MACE-MPA-0 (machine-learned potential) predicts that the point defect Va(O)⁰ in Ba₃SbO₆ (space group R3̄) (30-atom supercell, referenced to the pure elements) has a defect formation enthalpy ΔHf of -0.42 eV.